Calculated properties

We ran PET-OMAD-S (machine-learned potential) on Ba2SrIn3Sn3H3 (R3) and found that its volume is 25 Å³ per atom.

We ran MACE-MPA-0 (machine-learned potential) on CrNPdW2 (P4/mmm, no. 123) and found that its volume is 13 Å³ per atom.

When the (100) face of GeMgMn (P4/nmm, no. 129) (thickness t = 9.6 Å) is calculated with DFT-LDA, the average DOS within approximately ±0.2 eV of the Fermi level is 0.726 states/eV per atom, the spin polarization P close to the Fermi level is -13.63 % and the maximum site-projected spin moment is 3.292 Bohr magnetons.

When the (100) face of Ru5Ta2V (Pbam, no. 55) (thickness t = 13.3 Å) is calculated with DFT (PBEsol), the E_vac − EF is 4.2 eV.

When the point defect Cu_Fe (next to 6 Fe, 4 Ti and 4 Zr) in Fe3Ti2Zr (P4/mmm, no. 123) (1 out of 12) is calculated with HSE06 hybrid DFT, the average DOS within approximately ±0.4 eV of the Fermi level is 0.253 states/eV per atom.

We ran r2SCAN+rVV10 on the point defect Br_O in F5OSn2 (C2/m, no. 12) (1 out of 4) and found that its ΔE_sub is 4.8 eV.

We ran r2SCAN meta-GGA on the (100) surface of TiPt2Cu (I4/mmm) (5.8 Å film) and found that its average DOS within approximately ±0.2 eV of the Fermi level is 1.148 states/eV per atom.

When the (110) face of CaIn4Ni (Cmcm, no. 63) (thickness t = 8.5 Å) is calculated with HSE06 hybrid DFT (remark: doubtful: it includes the strain energy of another functional's geometry), the γ_surf is 0.9 J/m².

When Br3ClOs (Cc, no. 9) is calculated with HISS, the calculated widest band gap in the vicinity of the Fermi level is 1.647 eV, the calculated energy separation between the highest filled and lowest empty states is 1.647 eV and the maximum site-projected spin moment is 1.355 Bohr magnetons.

We ran PET-OMAD-S (machine-learned potential) on the (100) face of C4Ta3Ti (I4/mmm, no. 139) (thickness t = 6.6 Å) and found that its γ_surf is 1.8 J/m².

We ran TM on B2PSb (R3m) and found that its calculated minimum direct band gap is 1.073 eV.

We ran r2SCAN+SOC on the point defect C_N (site 2 of 4) in Hf5N7Zr2 (I4/mmm, no. 139) (14.3% C-doped) and found that its average DOS within approximately ±0.4 eV of the Fermi level is 0.273 states/eV per atom.

We ran r2SCAN meta-GGA on Ga substituting for Si (next to 6 Co, 1 Mo and 6 Si) in MoCo3Si4 (R3) (1 in 16) and found that its a-axis length is 6.372 angstrom, its unit-cell edge length c is 8.076 angstrom, its doped-site bond distance d_avg, averaged over the 13 nearest neighbours is 2.668 angstrom and its relative change in mean atomic volume is 0.613 %.

When a neutral Sc vacancy (site 1 of 2) in Sc3HfPt12 (P4/mmm) (32-atom cell, from the pure elements) is calculated with DFT (PBEsol), the E_form is 5.6 eV.

We ran r2SCAN+SOC on a neutral La vacancy (next to 3 As, 1 S and 2 Te) in La4As2TeS (Imma) (32-atom cell) and found that its average DOS within approximately ±0.4 eV of the Fermi level is 0.321 states/eV per atom.

We ran DFT (PBEsol) on MgPt3 (Cmmm, no. 65) and found that its B0 is 215 GPa.

We ran HSE06 hybrid DFT on the point defect O_N in AtH4N (P-43m, no. 215) (1 out of 8) (remark: doubtful: the moment doesn't fit the electron count, so bands are partly filled on this k-mesh) and found that its calculated widest band gap in the vicinity of the Fermi level is 2.586 eV, its calculated energy separation between the highest filled and lowest empty states is 0.000 eV, its net μ_spin per cell is 0.750 Bohr magnetons and its maximum site-projected spin moment is 0.045 Bohr magnetons.

We ran r2SCAN meta-GGA on the neutral point defect Va_Sb in Cu2MnS4Sb (I-42m, no. 121) (supercell size: 32 atoms) and found that its average DOS within approximately ±0.4 eV of the Fermi level is 0.400 states/eV per atom, its spin polarization P close to the Fermi level is 47.44 %, its net μ_spin per cell is 13.83 Bohr magnetons and its maximum site-projected spin moment is 4.140 Bohr magnetons.

We ran HISS on the (010) surface of Ta2Co3Cu3 (Cm) (9.0 Å film) and found that its average DOS within approximately ±0.2 eV of the Fermi level is 0.420 states/eV per atom.

When Cl substituting for Se (site 2 of 2) in Sc4Se3S (Cmmm) (1 in 12) is calculated with HSE06 hybrid DFT, the ΔE_sub is 1.4 eV.

When IrO2 (P42/mnm, no. 136) is calculated with BLYP, the average DOS within approximately ±0.4 eV of the Fermi level is 0.477 states/eV per atom.

We ran HISS on the point defect Au_Pt (8-fold site) in Ga6LaPt4 (P-6m2, no. 187) (1 out of 12) and found that its average DOS within approximately ±0.4 eV of the Fermi level is 0.285 states/eV per atom.

We ran PET-OMat-S (machine-learned potential) on Al4Au8Ca3Sr (Imm2, no. 44) and found that its E_form is -0.7 eV atom⁻¹.

When Pd4Zn5Zr (P4/mmm, no. 123) is calculated with MACE-MPA-0 (machine-learned potential), the E_form is -0.5 eV atom⁻¹.

When Cu substituting for Al (next to 6 Al and 8 Ru) in Ru2Al3 (I4/mmm) (1 in 15) is calculated with DFT (PBEsol), the ΔE_sub is 2.1 eV.

We ran r2SCAN+rVV10 on the point defect Ag_Cu in stannite-type Cu2HgSnTe4 (1 out of 8) and found that its ΔE_sub is 0.1 eV.

We ran r2SCAN meta-GGA on the neutral point defect Fe_Zr in Al3FeSi2Zr3 (P31m, no. 157) (supercell size: 27 atoms) (remark: doubtful: the cells may be in different spin or electronic states, so their differences needn't come from the stated change) and found that its average DOS within approximately ±0.4 eV of the Fermi level is 0.475 states/eV per atom, its spin polarization P close to the Fermi level is -8.44 % and its net μ_spin per cell is 4.097 Bohr magnetons.

We ran DFT (PBEsol) on a (0001)-oriented slab of Co2Si3 (roughly 9 Å in thickness, outermost Si sites occupied by Al) and found that its average DOS within approximately ±0.2 eV of the Fermi level is 0.291 states/eV per atom.

When the neutral point defect Va_W (site 1 of 2) in MoSe8TaW2 (Cm, no. 8) (24-atom supercell, referenced to the pure elements) is calculated with rev-vdW-DF2 (remark: doubtful: it includes the strain energy of another functional's geometry), the E_form is 4.3 eV.

We ran TM on hcp Ba (P63/mmc, no. 194) and found that its average DOS within approximately ±0.2 eV of the Fermi level is 1.615 states/eV per atom and its mean carrier speed at the Fermi energy is 2.670 10⁵ m/s.

We ran MVS on a nanosheet of ITeV (P21/m, no. 11) (number of layers: 2) and found that its ionization potential is 5.3 eV.

When Ba2OS3Sr2 (I4/mmm, no. 139) is calculated with DFT (PBEsol), the volume is 27 Å³ per atom.